First-principles data

rev-vdW-DF2 run on α-cristobalite SiO2(101) with 4.9 single silanols per nm², band of the O-H stretch of hydrogen-bonded OH bonded to Si (one mode per cell) at the reacting site before the step O-MoOCl3* + NH3 → O-MoOCl2(NH2)* + HCl (earlier: MoOCl4 binds at O-H and loses Cl as HCl), 1.6 nm² cell (remark: such values missed their lab check in r2SCAN+rVV10) finished: ν̃_harm = 3521 1/cm
HSE06 at r²SCAN's lattice run on zinc-blende SiGe (space group F-43m), B on Ge's site next to a vacancy of Si, an ordered alloy, charge +1, C3v symmetry, local vibrational mode: the 3rd highest of 4, in a phonon gap (remark: its lab check passed, but had no case like this) finished: ω_harm (64-site cell, 1 k-point) = 291 1/cm
r²SCAN+rVV10 run on otherwise H-terminated Si(111), band of the Si-H stretch of SiH bonded to three Si (one mode per cell) at the reacting site after the step Si2H6(g) → Si2H5* + H* (at two neighbouring top atoms (bare Si and bare Si)), 1.2 nm² surface cell (remark: the product may have lower forms) finished: ν̃_harm = 2141 1/cm, Morse estimate of the anharmonic vibrational wave number = 2062 1/cm, ν̃_harm with H replaced by ²H = 1540 1/cm
PBEsol run on a-InGaZnO₄ (6.9 OH/nm²), band of the antisymmetric deformation of CH3 bonded to Si (6 modes per cell) at the reacting site after the step O-H* + SiMe3(NMe2) → O-SiMe3* + HNMe2, 1.2 nm² surface cell (remark: such values missed their lab check in r2SCAN+rVV10; one small patch, and a learned potential made the glass; the product may have lower forms) finished: intensity-weighted band centre (harmonic) = 1384 1/cm
r²SCAN+rVV10 run on pristine (0001) face of beta-Si₃N₄, band of the C-C stretch of CH3 bonded to C (mixed with the N-C stretch of CH2 bonded to C and N; the 3rd highest in wavenumber of 3 such; one mode per cell) at the reacting site after the step Hf(NEtMe)4 → Hf(NEtMe)3* + NEtMe*, 1.5 nm² surface cell (remark: such values missed their lab check in r2SCAN+rVV10; the product may have lower forms) finished: ν̃_harm = 916 1/cm, ν̃_harm with H replaced by ²H = 757 1/cm
PBEsol run on bare Mo(110), band of the symmetric Mo-F stretch of F bonded to three Mo (one mode per cell) at the reacting site after the step WF6 → WF5* + F*, 1.1 nm² cell (remark: such values missed their lab check in r2SCAN+rVV10; the product may have lower forms) finished: ν̃_harm = 405 1/cm
rev-vdW-DF2 run on hydroxylated (-111) surface of monoclinic HfO₂ with 2.3 terminal OH/nm² and 2.3 bridging OH/nm², band of the C-C stretch of CH3 bonded to C (one mode per cell) at the reacting site after the step O-H* + ZnEt2 → O-ZnEt* + C2H6, 1.3 nm² surface cell (remark: such values missed their lab check in r2SCAN+rVV10; the product may have lower forms) finished: ν̃_harm = 979 1/cm
HSE06 at r²SCAN's lattice run on zinc-blende gallium(III) arsenide, Mg-B pair (Mg_Ga–B_Ga), charge -1, Cs symmetry, local vibrational mode: the highest of 6 finished: ω_harm (64-site cell, 1 k-point) = 558 1/cm